## LiInI4O12, Sn at the I position (site 2 of 2) in a sheet, 1 out of 8
DFT-PBEsol results
calculated widest gap near the Fermi level: 2.220 eV
calculated gap between filled and empty levels: 0.138 eV